| compound | space group | case | method | remark | result |
|---|---|---|---|---|---|
| OH-terminated amorphous InGaZnO4 (6.9 OH nm⁻²) | - | N atom (in C4H13N2OTi; bonded to 2 C and Ti, and to Ga of the surface) of the adsorbed product of the step O-Ti(NMe2)3* + H2O → O-Ti(NMe2)2(OH)* + HNMe2 (earlier: Ti(NMe2)4 binds at O-H and loses NMe2 as HNMe2), adsorbate coverage of 0.86 per nm² | r²SCAN ΔSCF on r²SCAN+rVV10 geometries | its lab check passed, but had no case like this; one small patch, and a learned potential made the glass; the surface is metastable, as it has a lower form; the product may have lower forms | N 1s binding energy (referenced to the vacuum level of the adsorbate-free surface, calibrated to one measured line) 403.24 eV |
| cubic zirconium carbide | Fm-3m | substitutional Zn impurity at the Zr site, chemical potentials bounded by the elemental phases or spontaneous vacancy formation, competing compounds not considered | optB86b-vdW on r²SCAN geometries | not checked against measurements | solution energy of Zn under Zr-rich conditions, relative to bulk Zn 5.69 eV; solution energy of Zn under C-rich conditions, relative to bulk Zn 4.50 eV |
| amorphous oxide of Ga and Zn in the atomic ratio 1:2 | - | O atom (bonded to 4 Zn; 3.21 Å from the defect) at an O vacancy (charge +2; the missing O was bonded to 1 Ga and 2 Zn; nearest metals Zn at 2.4 Å, Ga at 2.4 Å, Zn at 3.0 Å, Zn at 3.2 Å and Zn at 3.5 Å) | r2SCAN | such values missed their lab check; a learned potential made the glass | ¹⁷O C_Q 2.81 MHz; quadrupolar asymmetry 0.58 |
| OH-terminated amorphous HfO2 (6.7 OH nm⁻²) | - | C atom (in C12H33HfN4; bonded to 3 H and C; one of 4 alike) of reacted Hf(NEtMe)4 (turned into C12H33HfN4 (with H from the slab, on O)), adsorbate coverage of 0.42 per nm² | PBEsol ΔSCF on r²SCAN+rVV10 geometries | not checked against measurements; one small patch, and a learned potential made the glass; other products may be lower | C 1s BE shift referenced to C attached to 3 H and one C in TEMAHf vapor -0.74 eV |
| VN | P-6m2 | Pt migration by the vacancy mechanism, on V's site, paired with a vacancy of V | r2SCAN | not checked against measurements; a structure wasn't relaxed in its final electronic state | solute–vacancy binding energy (positive = attractive) 1.13 eV |
| amorphous InGa3Zn2O8 capped with amorphous HfO2 | - | O atom (bonded to 1 Ga at 2.00 Å and 3 Hf at 2.10 to 2.31 Å; 2.4 Å from the defect's centre; 1.5 Å into the amorphous HfO2 from the interface) at an O vacancy (charge 0; 2.0 Å into the amorphous HfO2 from the interface) in a stack | r²SCAN ΔSCF on HSE06 geometries | atoms' shifts narrowly missed their lab check; one small model of the interface; this charge may be bound only by the small cell | O 1s CLS vs. the same atom with the defect absent 0.04 eV |
| bilayer of WSiGeN4 (N-Ge-N-W-N-Si-N from the bottom) on WSiGeN4 (N-Si-N-W-N-Ge-N from the bottom) sliding from AbBcBbA BaAcAaB to AbBcBbA CbBaBbC stacking | - | bottom-up stacking notation, uppercase anions | LDA | not checked against measurements; the LDA lacks long-range dispersion | interlayer binding energy (in AbBcBbA BaAcAaB stacking) 12.57 meV/Å² |
| the gas-phase dissociative ionization e⁻ + WCl5(OtBu) → WCl4(OtBu) + Cl⁺ + 2 e⁻ | - | - | ωB97M-V//ωB97X-D3(BJ) | not checked against measurements | thermodynamic threshold energy at 0 K 15.04 eV |
| the reaction CH3CH(CH3)CH3* → CH3C(CH3)CH3* + H* on Al-terminated NiAl(100) | - | - | RPBE//rev-vdW-DF2 | the reactant is unbound in this method, so this means little | reaction barrier measured from the adsorbed reactant 1.53 eV |
| HZO | Pc | Sc-Sr pair (Sc_Hf–Sr_Hf), polar orthorhombic phase, Hf and Zr in alternate (001) planes, charge 0, spin 1/2, about C1 symmetry, nucleus: Hf with 7 O at 2.02 to 2.24 Å, 2.1 Å from the atom with the most spin | DD-PBE0 on HSE06 geometries | a lower, rearranged state exists; the isotropic part lacks core polarization | A_iso(¹⁷⁷Hf) -24.1 MHz; dipolar ¹⁷⁷Hf hyperfine coupling constant T (A∥ = a_iso + 2T) -0.80 MHz |
| amorphous oxide of In and Ga in the atomic ratio 1:5 | - | O atom (bonded to 2 In and 1 Ga; 2.91 Å from the defect) at interstitial H (charge -1; as H on metal; nearest metals In at 1.8 Å, In at 2.0 Å, Ga at 2.8 Å, Ga at 2.8 Å and In at 3.2 Å) | r2SCAN | such values missed their lab check; a learned potential made the glass; usually not the lowest form at this charge; includes a lasting rearrangement of the glass | ¹⁷O C_Q 5.28 MHz; quadrupolar asymmetry 0.79 |
| amorphous oxide of In and Zn in the atomic ratio 1:2 | - | O atom (neighbours Zn at 1.92 Å (which has 4 O), Zn at 2.13 Å (5 O), In at 2.19 Å (6 O), In at 2.24 Å (5 O)), quenched sample no. 4, free of defects | r2SCAN | not checked against measurements; a learned potential made the glass | initial-state ΔBE(O 1s) vs. the O mean in the defect-free film 0.08 eV |
| rhombohedral LaAlO3 | R-3c | interstitial Ru | DD-RSH-CAM | a lower state may be missing; less sure for a partly filled d or f shell; r2SCAN misplaces the host's 4f levels; the host's gap may be too wide; this method missed its lab check | (+1/0) CTL above the VBM 3.77 eV; (+1/0) CTL below the CBM 2.65 eV |
| Ge-doped Zn2SnO4 (P4122), 12.5% Ge_Zn, 3.1×10²¹ cm⁻³ | - | r2SCAN cell dimensions of the dopant-free crystal, periodic neutral dopants on 4-coordinate sites with O ligands, local point group 2, spin-orbit effects excluded | HSE06 on r²SCAN geometries | not checked against measurements; another form is close in energy, and other methods may prefer it | ΔEV on doping (host-core aligned) -0.032 eV; spectral weight retained by the valence band edge 91 %; Ge contribution to the valence band maximum 0.2 % |
| cubic molybdenum | Im-3m | random distribution of Zr on the Mo sublattice, concentration of 3.0 per 100 host sites | r²SCAN on PBEsol geometries | - | Fermi-level DOS per atom 0.49 states/(eV atom) |
| low quartz (silica) | - | C-S pair (C_Si–S_O), charge -1, spin 1/2, about C1 symmetry, nucleus: Si with 4 O at 1.61 to 1.63 Å, 2.62 Å from the atom with the most spin | PBEsol on HSE06 geometries | a lower, rearranged state exists; the isotropic part lacks core polarization | A_iso(²⁹Si) -6.83 MHz; ²⁹Si anisotropic HFCC A_aniso (A∥ = A_iso + 2A_aniso) -1.79 MHz |
| Ge | Fd-3m | Zn on Ge's site at the Lomer edge dislocation, Burgers vector 1/2⟨110⟩, line along ⟨110⟩, glide plane (001), core structure: 5/7 ring, one defect per 16.1 Å of line | HSE06 on r²SCAN geometries | not checked against measurements; an electronic state is unsure; the crystal between the cell's cores is strongly sheared | most stable charge state at the dislocation core with the Fermi level 12% of the way up the gap -2 e; most stable charge state in the bulk with the Fermi level 12% of the way up the gap -2 e |
| an Al vacancy near the interface of pseudomorphic Al0.25Ga0.75N on GaN(0001) | - | 1.6 Å into the Al0.25Ga0.75N from interface 1, the Ga face, (0001), of GaN against Al0.25Ga0.75N, at a site bonded to 4 N | HSE06 | one site in one model | spin-only total magnetic moment of the supercell, charge state -3 0.00 μ_B; shortest N–N internuclear distance across the vacancy with defect charge q = -3 3.51 Å |
| clean (10-10)-oriented GaN surface | - | O atom (bonded to C, and to Ga of the surface) of intact adsorbed hexafluoroacetylacetone (enol), adsorbate coverage of 1.01 per nm² | r²SCAN on r²SCAN+rVV10 geometries | at best metastable, as a reacted form is lower | Bader charge on O in the ground state -1.21 e; Bader charge on core-ionised O, counting the hole's positive charge -0.72 e; Bader electrons gained by the adsorbate upon core-hole creation (overestimates the charge transfer) 0.31 |
| α-Al2O3 | R-3c | Si on Al's site next to interstitial H, net spin 1 μB at charge +1 and 0 μB at charge 0, in a metastable form at charge 0 | HISS + one-dimensional multiphonon theory with HSE06 coupling | one charge is never the lowest (negative U); other routes probably dominate; such values missed their lab check badly, and real capture can be far faster | σn (direct multiphonon, 300 K, q = +1) 6.7e-16 cm²; σp(T = 300 K) for direct multiphonon capture of a hole at a defect of charge 0 5.6e-24 cm² |
| Cu | Fm-3m | Ca migration by the vacancy mechanism, on Cu's site, paired with a vacancy of Cu | RPBE on r²SCAN geometries | not checked against measurements | migration barrier in all three dimensions 0.78 eV; maximum saddle-point energy of the dopant-moving jumps, with the lowest dopant–vacancy pair as zero 0.78 eV; solute–vacancy binding energy (positive = attractive) 0.64 eV |
| non-crystalline In–Ga–Zn oxide with [In]:[Ga]:[Zn] = 1:3:6 | - | O atom (bonded to 1 In and 3 Zn; 2.98 Å from the defect) at an O vacancy with one H 2.3 Å away (charge -1; as H on metal; the missing O was bonded to 1 Ga and 3 Zn; the metals nearest to the vacant site are Ga at 1.5 Å, Zn at 1.7 Å, Zn at 1.7 Å, Zn at 2.6 Å and In at 3.4 Å) | HSE06 on r²SCAN geometries | such values missed their lab check; a learned potential made the glass; metals trap two of the electrons, and in HSE06 such forms are almost never as stable as charge +1 | ¹⁷O C_Q 1.24 MHz |
| hexagonal zinc sulfide | P63mc | wurtzite phase, under uniaxial tensile stress in the [0001] direction | PBEsol | not checked against measurements | ε_eng at peak tensile stress 14.1 % |
| amorphous oxide of Ga and Zn in the atomic ratio 5:1 | - | O atom (bonded to 2 Ga and 1 Zn at 1.81 to 2.08 Å), quenched sample no. 6, free of defects | HSE06 on r²SCAN geometries | such values missed their lab check; a learned potential made the glass | ¹⁷O C_Q 4.83 MHz |
| Ta2C | P-3m1 | Ge on Ta's site, rich limits set by the pure elements or spontaneous vacancies, ignoring other compounds | RPBE on r²SCAN geometries | not checked against measurements | solution energy of Ge under Ta-rich conditions, relative to bulk Ge 3.30 eV; solution energy of Ge under C-rich conditions, relative to bulk Ge 2.30 eV |
| SiO2 on Si0.5Ge0.5(001) pseudomorphic to Si | - | Si dangling bond (backed by two Si and one Ge, a centre of the Pb family) near the interface, 0.9 Å into the Si0.5Ge0.5 from interface 1, total charge 0, reaction: Si• + H2O → Si-OH + H | RPBE + transition-state theory with a kT/h prefactor | one path at one site in one model; the bonds that change differ from those named; the released atom ends up bonded, not free; may include a change elsewhere in the stack; not checked against measurements | log10 of the ZPE-corrected reverse rate constant in s⁻¹ at 125 °C 0.9; log10 of the ZPE-corrected reverse rate constant in s⁻¹ at 400 °C 6.0 |
| the aqueous cleavage of the Si-H bond of Si(CH3)3-H (a cluster model of hydrogen-rich SiC or SiCO) by HF2⁻ | - | 3 further explicit waters, etchant at 1 mol/L, direct path with no adduct | r²SCAN-D4/SMD//B3LYP-D4 | this method missed its lab check | ΔG‡(25 °C, largest rise from reactants or any earlier minimum) 88.3 kJ/mol; log10 of the Eyring rate constant per bond (s⁻¹) at 25 °C and 1 M etchant -2.7 |
| orthorhombic lead zirconate | Pbam | Mn interstitial defect | r2SCAN | - | distance between Mn and its nearest neighbor O in the -4 charge state 1.99 Å; distance between Mn and its nearest neighbor O in the -5 charge state 1.96 Å |
| BaZrO3 perovskite (1 Ba_Zr + 1 O vacancy per 8 f.u.) | - | most favorable arrangement found, cell and ions relaxed, space group P1, pseudo-cubic axes with a ≤ b ≤ c, monodomain fixed-strain response at 0 K | LDA | the same calculation in r2SCAN+rVV10 missed its lab check; the cell is polar, so this may be a frozen ferroelectric's response | mean static relative permittivity 37.5; static εr (E ∥ a) 32.2; static permittivity εb 38.5; c-axis static κ 41.8 |
| Si3H8(ads) → SiH3SiH2SiH2(ads) + H(ads) on WSi2(112) (tetragonal, Si termination, F precoverage 14.5 nm⁻²) | - | simulation cell of 1.24 nm² in the surface plane | rev-vdW-DF2 | this method missed its lab check on clean surfaces' barriers; the layer has a lower arrangement that the search missed; the surface itself rearranges; counts from the reactant's rearranged layer; the top may be too high, as its layer is in a higher form than the reactant's; may include a further rebuilding of the surface; it binds differently on the clean surface | ΔETS relative to the clean surface (gas-phase reference for both) 1.56 eV |
| HfSiO4 | I41/amd | B on Si's site next to La on Hf's site, in its lowest form at each charge | DD-r²SCAN | the supercell may bias an open shell's anisotropy; not checked against measurements | lowest principal value of the elastic dipole tensor for q = -1, EF = E_VBM (positive = expansive) 15.9 eV; middle of the three eigenvalues of the elastic dipole P, charge state q = -1, Fermi level pinned at the VBM, P > 0 for expansion 16.8 eV; most positive principal value of the elastic dipole tensor for charge state -1, Fermi level pinned at the VBM (positive for an expansive defect) 19.2 eV |
| tetragonal zirconium silicate | I41/amd | F-H pair (F_O–H_i), charge +1, spin 1/2, about C1 symmetry, nucleus: F with 1 Si at 1.66 Å and 2 Zr at 2.35 to 2.54 Å, part of the defect, 2.35 Å from the atom with the most spin | HSE06 | this charge is never the stable one | spin density integrated over the atom's Voronoi cell 0.035 electrons; net p-electron spin within the atom's projector augmented-wave sphere 0.003 electrons |